{"formula": "Pd₂H₃", "sg": "Fdd2", "xc": "DFT (r2SCAN)", "energy of formation [eV/atom]": 0.0}
{"formula": "Hf₁₁Fe₂₅Ge₁₂", "sg": "P4/mmm", "xc": "DFT (r2SCAN)", "energy of formation [eV/atom]": -0.1}